Calculated properties

Compound, System, Theory, Remark, Isotropic hyperfine constant a(²⁹Si) [MHz], Axial component b of the ²⁹Si hyperfine tensor (A∥ = a + 2b) [MHz]
zincblende CSi, "Zn incorporated on the Si sublattice, 3C polytype, charge 0, spin 1, about C3v symmetry, nucleus: Si with 4 C at 1.85 to 1.89 Å, 1.85 Å from the atom with the most spin, mean of 3 alike", r2SCAN on HSE06 geometries, the isotropic part lacks core polarization, 10.3, 0.23